Computed values

LAK on r2SCAN geometries gives a Zn atom (bonded to 4 O; 3.65 Å from the defect) at an O vacancy holding one H (charge +1; as H on metal; the missing O was bonded to 2 Ga and 1 Zn; nearest metals Ga at 1.7 Å, Zn at 1.8 Å, Ga at 2.1 Å, Zn at 3.6 Å and In at 3.6 Å) in amorphous InGaZnO4 (cooled at 3 K/ps) (remark: such values missed their lab check; a learned potential made the glass; includes a lasting rearrangement of the glass) a quadrupole coupling C_Q of ⁶⁷Zn of 28.2 MHz.